Calculated properties

Within RPBE on rescaled r²SCAN geometries, the Ru-N pair (Ru on Mo's site and interstitial N) in Mo in Im-3m (108-site supercell, 4.84 Å apart, sharing 1 host neighbour, N beside 6 Mo) (remark: not checked against measurements; the interaction reaches far, so further shells and periodic images may matter) is found to have a binding energy (positive for attraction) of 0.178 eV.
Within DFT-r2SCAN, interstitial H in amorphous In-W oxide (In:W = 14:1) (156-atom sample no. 4, Fermi level at the conduction band minimum, against ½H2) (remark: a learned potential made the glass; not checked against measurements; the trap may ionise in a larger cell; includes a lasting rearrangement of the glass) is found to have a formation energy at the energetically preferred site for a hydroxyl beside a pair of trapped electrons, net charge -1 of 0.02 eV.
Within DFT-HSE06, Pt on In's site in wurtzite InN in P63mc (remark: a further charge may be stable; this method missed its lab check) is found to have a lowest stable charge state of 0.00 e.
Within DFT-PBEsol, Si at the coincidence interface of Cu(111) with Ti(0001) (one solute atom per 0.66 nm², matched at 4:3 surface cells, rotated by 30°, Ti strained by -0.6% and -0.6%) (remark: the same calculation in r2SCAN missed its lab check; an idealized interface, with no sites tried inside the Ti; the conductor would break within itself first) is found to have a ΔW_sep per solute atom (Rice-Wang), solute on the Ti fracture surface, negative for embrittlement of 0.44 eV.
The band of the O-C stretch of CH3 bonded to O (the lower in wavenumber of 2 such; one mode per cell) at the reacting site after the step O-Hf(OMe)3* + H2O → O-Hf(OH)(OMe)2* + MeOH (earlier: Hf(OMe)4 monomer binds at O-H and loses OMe as MeOH) on (101) surface of α-cristobalite SiO2 with 4.9 Q³ silanols/nm² (1.6 nm² cell) was studied in DFT-PBEsol (remark: not checked against measurements; the product may have lower forms; rough, from few k-points), where its in-plane IR intensity per cell (x + y) equals 260 km/mol.
Within HSE06 on r²SCAN geometries, a Zn atom (bonded to 4 O at 1.92 to 2.06 Å) in amorphous In-Ga-Zn oxide (In:Ga:Zn = 1:1:2) (defect-free, quenched sample 8) (remark: such values missed their lab check; a learned potential made the glass) is found to have a ⁶⁷Zn NQCC (C_Q) of 15.1 MHz.
non-polar orthorhombic (Pbcn) Hf0.5Zr0.5O2 with N on 3.12% of the anion sites and F on 3.12% of the anion sites (stress-free, one quasi-random Hf16Zr16O60N2F2 cell) was studied in DFT-PBEsol (remark: not checked against measurements), where its ΔE relative to the polar Pca2_1 phase equals 105.7 meV per formula unit.
Within ωB97X-D3(BJ), the gas-phase protolysis Mo(CH2CHCH2)Cp(CO)2 + CH3CH(CH3)OH → Mo(CH3CH(CH3)O)Cp(CO)2 + CH3CHCH2 is found to have a singlet TS entropy relative to isolated reactants (T = 298 K, p = 1 bar) of -184.2 J/(mol K) and a ZPVE term in the enthalpy barrier for the singlet channel with respect to infinitely separated reactants of -10.6 kJ/mol.
Within PBEsol with a finer k-mesh on r²SCAN+rVV10 geometries, a short-circuited W(110)/ZrO2(001)/W(110) capacitor with a polar Pca2_1 film (8 cation planes thick, bcc W strained to fit the film, abrupt single-domain model, polarization counted from cubic fluorite, with 1/2 O removed and 1/2 F added for each outermost cation at its top interface, polarized away from the top interface) (remark: the same calculation in HSE06 missed its lab check) is found to have an electron Schottky barrier height with polarization pointing away from the interface of 1.16 eV, an electron barrier height for polarization directed toward the interface of 1.64 eV, a p-type Schottky barrier with polarisation pointing away from the interface of 2.69 eV and a Schottky barrier for holes ΦBp (P toward the contact) of 2.21 eV.
In_P near the Al2O3/In-terminated InP(001) interface (1.1 Å into the InP from interface 2, the lower cation-terminated (001) face of InP against Al2O3, at a site bonded to 4 In) was studied in DFT-HSE06 (remark: one site in one model; includes a wider rearrangement of the stack; this method missed its lab check; includes rebonding), where its 1D configuration coordinate offset ΔQ, charge states +2/0 equals 23.2 amu^½ Å.
the Si–B scission in SiH2(OH)–BH3⁻ by NH2O⁻ in aqueous solution (cluster model for boron-doped Si) (3 further explicit waters, etchant at 1 mol/L, direct path with no adduct) was studied in LC-ωPBE-D3(BJ)/SMD//B3LYP-D4 (remark: this method missed its lab check; the change with temperature is unreliable; continuum solvation is poor at so high a charge), where its common logarithm of the transition-state theory (TST) rate per bond per second in 1 molar etchant at 80 °C equals -7.5.
A C atom (bonded to H and 2 C; C-C 1.39 Å) of intact adsorbed pyridine on GaN(10-10) (clean surface) (coverage 1.01 per nm²) was studied in PBEsol ΔSCF on r²SCAN+rVV10 geometries (remark: not checked against measurements; less sure, as electrons probably drifted into a level that the hole pulls down), where its core-level C 1s binding-energy shift (relative to C bonded to H and 2 C in gaseous pyridine, 1.39 and 1.39 Å from its heavy neighbours) equals 0.16 eV.
Within DFT-r2SCAN, BAs (space group F-43m) doped with 5.7×10²⁰ cm⁻³ C occupying 1.56% of the B sublattice (periodic array of neutral dopants, at the undoped r2SCAN lattice, no spin-orbit coupling) (remark: not checked against measurements; its carriers are neither clearly free nor bound) is found to have a shift with doping of the lowest-lying state of the split conduction band minimum (CBM) of -0.105 eV, a spectral weight of the lowest CBM-derived level of 69 %, an E(2nd-lowest split CBM level, doped) − E_CBM(undoped) of 0.004 eV, an unfolded spectral weight of the second-lowest component of the split conduction band minimum of 23 %, an energy shift due to doping of the third-lowest-lying level of the split conduction band bottom of 0.512 eV and a spectral weight of level 3 (third-lowest in energy) of the split conduction band edge of 7 %.
attack by two HF(aq) on the SiN_x model cluster Si(NH2)F2-N(SiH3)2 with rupture of the Si–N bond (3 further explicit waters, etchant at 1 mol/L, its parts already together, associative path) was studied in r²SCAN-D4/SMD//B3LYP-D4 (remark: this method missed its lab check; no saddle was found, so a constrained structure stands in for it), where its ΔG‡(TS1) vs. separated reactants (Si–F formation, 25 °C) equals 32.9 kJ/mol.
a Ga dangling bond (backed by three N) with Mg in place of the Ga near the interface of HfO2 on GaN(0001) (0.7 Å into the GaN from interface 1, the Ga face, (0001), of GaN against HfO2) was studied in DFT-HSE06 (remark: one site in one model; shallow levels aren't counted), where its lowest-energy charge state over the entire GaN bandgap equals 0.00 e.
Within DFT-r2SCAN, Si at the coincidence interface of Ir(111) with N-terminated wurtzite AlN(000-1) (substituting on the most compressed Ir site, one solute atom per 0.77 nm², matched at 4:3 surface cells, rotated by 30°, AlN strained by 1% and 1%) (remark: not checked against measurements; an idealized interface, with no sites tried inside the AlN) is found to have a segregation energy relative to a substitutional site in bulk Ir (negative = favorable segregation) of -0.03 eV.
Within LC-ωPBE-D3(BJ)/SMD//B3LYP-D4, the aqueous Ti(OH)3-OTi(OH)3 + H2PO4⁻ reaction (Ti–O cleavage, TiO2 cluster model) (3 further explicit waters, etchant at 1 mol/L, a path on which the metal first binds the new group) (remark: this method missed its lab check; the change with temperature is unreliable; the metal has fewer neighbors than in many solids, so may react far more easily than its film; the metal may hold too few waters; ωB97M-V's barriers on metals are below measured ones; forms with a further bridge, which can be much lower, were left out) is found to have a common logarithm of the transition-state theory (TST) rate per bond per second in 1 molar etchant at 80 °C of 5.2 and a common logarithm of the transition-state theory (TST) rate per bond per second in 1 molar etchant at 160 °C of 6.6.
An I atom (bonded to Si, and to W of the surface; one of 2 alike) of intact adsorbed SiH2I2 on W(110) (clean surface) (coverage 0.88 per nm²) was studied in r²SCAN ΔSCF on r²SCAN+rVV10 geometries (remark: not checked against measurements; at best metastable, as a reacted form is lower), where its I 3d5/2 binding energy shift relative to I bonded to Si in gas-phase SiH2I2 (work function of the adsorbate-free surface added) equals -2.10 eV, its I 3d5/2 BE shift, initial-state part (adsorbate-free surface WF added, reference: I bonded to Si in gas-phase SiH2I2) equals 0.82 eV and its I 3d5/2 BE shift due to final-state effects, referenced to I bound to Si in SiH2I2 vapor (WF of the adsorbate-free surface added to the BE) equals -2.92 eV.
An oxygen monovacancy adjacent to a strontium atom occupying a hafnium lattice site in monoclinic HfO2 in P21/c, monoclinic (charge -2, on the O site with 3 Hf at 2.04 to 2.14 Å, atom: Hf with 6 O at 2.07 to 2.38 Å, 2.0 Å from the defect) was studied in r²SCAN ΔSCF (remark: such values missed their lab check, which had only other elements; the frozen core may make Hf's shifts 10 to 20% too large), where its Hf 4f core-level shift relative to the perfect crystal equals -1.10 eV, its initial-state Hf 4f binding-energy shift with respect to the pristine crystal equals -0.62 eV and its core-hole screening component of the hafnium 4f XPS chemical shift vs. the defect-free crystal equals -0.48 eV.
The reaction O-H* + TiCl4 → O-TiCl3* + HCl (first ligand exchange) on Si0.5Ge0.5(100) with OH on the Si end and H on the Ge end of every dimer, alternating sides along the dimer row (1.22 nm² cell) was studied in transition-state theory on HSE06-D3(BJ)//r²SCAN+rVV10 with a ωB97M-V cluster correction (remark: r2SCAN+rVV10 missed its lab check on barriers; one random arrangement of the alloy), where its log10 of the number of barrier crossings per second per free site from the gas at 1 Torr, 300 °C equals 4.5, its log10 of the number of barrier crossings per second per free site from the gas at 1 Torr, 400 °C equals 4.0, its log10 of the rate constant in s⁻¹ from the adsorbed state at 100 °C equals 5.4, its log10 of the rate constant in s⁻¹ from the adsorbed state at 200 °C equals 7.0, its log10 of the rate constant in s⁻¹ from the adsorbed state at 300 °C equals 8.1 and its log10 of the rate constant in s⁻¹ from the adsorbed state at 400 °C equals 8.8.
the product complex of the gas-phase ligand exchange Al(CH3CH(CH3)O)(CH3)2 + In(CH3)3 → Al(CH3)3 + In(CH3CH(CH3)O)(CH3)2 (singlet) was studied in ωB97X-D3(BJ), where its r(Al–O) of the scissile bond equals 1.82 angstrom, its aluminum-oxygen bond order from Mayer analysis for the bond that the reaction breaks equals 0.72, its r(In–C) of the scissile bond equals 2.39 angstrom, its indium-carbon bond order from Mayer analysis for the bond that the reaction breaks equals 0.48, its Al-C bond distance (bond that forms during the reaction) equals 2.13 angstrom and its Mayer bond order of the Al–C bond formed in the reaction equals 0.65.
A silicon atom occupying an aluminum lattice site in Ga7AlAs8 in F-43m, cubic (an ordered alloy) was studied in DD-RSH-CAM, where its nearest-neighbour Si–As distance, charge state 0 equals 2.39 angstrom and its off-center displacement of Si (charge state 0) equals 0.05 angstrom.
An O vacancy with added H (charge 0; spin moment 1 μB; 0.7 Å into the orthorhombic Hf0.5Zr0.5O2 from the interface; nearest its centre are H at 0.0 Å, Hf at 2.0 Å and Zr at 2.0 Å) in a stack of orthorhombic-phase (100) Hf0.5Zr0.5O2 on top of a-SiO2 was studied in PBEsol on HSE06 geometries (remark: atoms' shifts narrowly missed their lab check; one small model of the interface; the alloy is an ordered stand-in), where its change in initial-state Hf 4f binding energy caused by the defect at one atom 2.0 Å from its centre equals 0.24 eV, its change in initial-state Zr 3d binding energy caused by the defect at one atom 2.0 Å from its centre equals -0.19 eV, its change in initial-state O 1s binding energy caused by the defect at one atom 2.5 Å from its centre equals 0.26 eV, its change in initial-state O 1s binding energy caused by the defect at one atom 2.6 Å from its centre equals 0.15 eV, its defect-induced O 1s core-level binding energy shift (initial-state approximation, mean of 2 atoms at 2.7 Å from the defect centre) equals 0.15 eV and its change in initial-state O 1s binding energy caused by the defect at one atom 2.8 Å from its centre equals 0.23 eV.
A neutral P atom on As's site in clean GaAs(110) under −3.0% biaxial strain (1.27 nm² cell) was studied in rev-vdW-DF2//r²SCAN+rVV10 (remark: r2SCAN+rVV10 missed its lab check), where its ΔE_seg from layer 6 to the surface layer, negative when the atom prefers the surface layer equals 0.29 eV, its E_seg(6→2), negative = favourable equals 0.02 eV, its E_seg(6→3), negative = favourable equals 0.05 eV and its fourth-layer segregation energy, referenced to the sixth layer, negative if favourable equals 0.00 eV.